First-principles data

formula; symmetry; method; theoretical minimum direct energy gap [eV]; theoretical electronic band gap E_g with SOC included [eV]
PdGe2O6; P4_2/mnm, tetragonal; HSE06; 2.69; 2.70